Calculations on vacancies created by randomly removing Mo atoms in Mo2N (dimolybdenum nitride) (I4_1/amd) (defect-to-lattice-site ratio 6.2:100, corresponding to 9% of the molybdenum positions) with DFT-PBEsol (remark: the perfect host distorts too; even the perfect host changes shape in PBEsol, so it may not keep this structure) yield a typical N–N nearest-neighbor distance of 2.78 Å, a typical shortest N–Mo distance for each N atom of 2.06 Å and a typical Mo–Mo nearest-neighbor distance of 2.72 Å.
Calculations on randomly distributed substitutional N on C sites in TaC (tantalum monocarbide) (Fm-3m) (defect-to-lattice-site ratio 5.8:100, corresponding to 12% of the carbon positions) with DFT-PBEsol yield a typical N–N nearest-neighbor distance of 3.10 Å, a typical shortest N–C distance for each N atom of 3.11 Å, a typical shortest N–Ta distance for each N atom of 2.22 Å, a typical C–C nearest-neighbor distance of 3.12 Å, a typical shortest C–Ta distance for each C atom of 2.19 Å and a typical Ta–Ta nearest-neighbor distance of 3.08 Å.
Calculations on randomly distributed substitutional N on C sites in TiC (titanium monocarbide) (Fm-3m) (defect-to-lattice-site ratio 2.9:100, corresponding to 6% of the carbon positions) with DFT-PBEsol yield a typical N–N nearest-neighbor distance of 4.55 Å, a typical shortest N–C distance for each N atom of 3.02 Å, a typical shortest N–Ti distance for each N atom of 2.14 Å, a typical C–C nearest-neighbor distance of 3.03 Å, a typical shortest C–Ti distance for each C atom of 2.14 Å and a typical Ti–Ti nearest-neighbor distance of 3.03 Å.
With DFT-PBEsol, we obtain for randomly placed N vacancies in TaN (Fm-3m) (12.0 per 100 lattice sites, or 24% of the N sites) (remark: the perfect host distorts too) a typical N–N nearest-neighbor distance of 2.95 Å, a typical shortest N–Ta distance for each N atom of 2.15 Å and a typical Ta–Ta nearest-neighbor distance of 2.89 Å.